With DFT (PBE), we obtain for C in Fd-3m a ν_VRH of 0.072, a Vickers hardness (empirical model) of 78.17 GPa, a speed of sound (longitudinal, polycrystalline) of 17.91 km/s, a polycrystalline transverse sound velocity of 12.16 km/s and a ΘD (elastic) of 2211 K. Measurements on it find a Poisson's ratio of 0.07 (diamond, 298 K), a Knoop hardness of 7000 kgf/mm² (diamond, natural), a longitudinal speed of sound of 17.5 km/s (diamond), a transverse speed of sound of 12.8 km/s (diamond) and a Debye temperature of 2200 K (diamond, single crystal, calorimetric).